C (carbon) (Fd-3m), 1/6[11-2](111) slip, in the glide set, with 10×10²⁰ free electrons per cm³
functional: PBEsol on r2SCAN geometries
remark: not checked against measurements
unstable stacking fault energy (relaxed only along the normal): 4998 mJ/m²
fault energy after the whole slip (relaxed only along the normal): 294 mJ/m²

reaction of the F⁻ anion with GeH2(SiH3)–OH (model compound for SiGe) that cleaves the Ge–O linkage in water, 3 further explicit waters, etchant at 1 mol/L, an alternative to the lowest path found, associative path
functional: DLPNO-CCSD(T)/CBS//B3LYP-D4 plus ωB97M-V/SMD solvation
remark: this method missed its lab check; rough, as a constrained structure stands in for a saddle
Gibbs energy barrier at 25 °C (largest rise from the reactants or any minimum reached first): 94.6 kJ/mol

bare Pt(111), reaction [C5H6O2]H* + HfCl4 → [C5H6O2]HfCl3* + HCl at a full inhibitor layer of acetylacetone (enol) (bound by Hacac → C5H7O2* + ½ H2; 2.4 per nm²), 1.67 nm² cell
functional: r2SCAN+rVV10
remark: not checked against measurements
transition-state energy (relative to the separated reactants): -0.41 eV
activation barrier (from the adsorbed state): 0.79 eV
reaction energy (from the separated reactants to the separated products): -0.33 eV

a free-standing (100) film of 6 cation layers cut from polar orthorhombic (Pca21) HfO2, polar axis c, with 2 × (O added as a peroxide) on each face per 25 Å² cell
functional: r2SCAN+rVV10
remark: not checked against measurements
change from the bulk in the spacing between cation layers 1 and 2 (counted from the surface, mean of both faces): 0.4 %
change from the bulk in the spacing between cation layers 2 and 3 (counted from the surface, mean of both faces): 0.5 %
change from the bulk in the spacing between cation layers 3 and 4 (counted from the surface, mean of both faces): 0.3 %

amorphous In-Ga oxide (In:Ga = 1:1), In atom (bonded to 7 O at 2.12 to 2.40 Å), defect-free, quenched sample 4
functional: r2SCAN
remark: such values missed their lab check, which had only other elements; a learned potential made the glass
quadrupole coupling C_Q of ¹¹⁵In: -187 MHz
field-gradient asymmetry η: 0.52

Al in place of Hf at the 180° domain wall on (100) in polar orthorhombic (Pca21) Hf0.5Zr0.5O2, with the tetragonal pattern kept and the polar layers in register, cations ordered in planes that alternate along c, charge -1, defect at (0, 0, 0) of the non-polar parent's cell, one defect per 51 Å² of wall
functional: LDA on r2SCAN+rVV10 geometries
remark: not checked against measurements; the two domains differ here, though by symmetry they shouldn't; the fixed cell favours places midway through a step; uncorrected for its images' field, which can attract the wall
binding energy to the wall (positive if they attract): -0.019 eV

Si(110), with one H on each top Si atom, after adsorbing 4.8 HCl per nm², removal of one surface atom as SiCl2(g), 1.25 nm² cell
functional: rev-vdW-DF2//r2SCAN+rVV10
remark: not checked against measurements; a rebuilt layer, which a real surface needn't reach; an upper bound
removal energy (at the easiest site found, with any ligands taken from the surface): 1.64 eV

gaseous Mn(thd)2, thd: 2,2,6,6-tetramethyl-3,5-heptanedionato
functional: ωB97M-V//PBE0-D3(BJ)
ground-state spin multiplicity: 6